DFT results

SrAg₃In₃ (Pmmn, no. 59); DFT-r2SCAN; interband contribution to ε2 at 3 eV: 9.1; interband contribution to ε2 at 5 eV: 3.5
Zr2PdAu (P4/mmm); DFT-r2SCAN; interband contribution to ε2 at 3 eV: 6.7; interband contribution to ε2 at 5 eV: 6.5
MgZrIrPt (I4̄m2, no. 119); DFT-r2SCAN; interband contribution to ε2 at 3 eV: 14; interband contribution to ε2 at 5 eV: 11
Co₂GeAs (P2₁/c, no. 14); DFT-r2SCAN; interband contribution to ε2 at 3 eV: 14; interband contribution to ε2 at 5 eV: 17